ordered Ge1.5Si1.5N4 (Pm) was studied in HSE06@PBE, where its calculated smallest valence-to-conduction band gap at the same k-point equals 4.747 eV.
Within DFT-PBE, Hg2Cd2SSeTe2 (Pmm2) is found to have a formation energy from the elements of -0.32 eV per atom.
Within DFT-PBEsol, Co4MoHf (F-43m) is found to have a cell volume per atom of 12.3 Å³ per atom.
Within rev-vdW-DF2, SnInCo3S2 (R-3m) (+3% biaxial strain in the (11-20) plane) is found to have a calculated smallest valence-to-conduction band gap at the same k-point of 0.354 eV.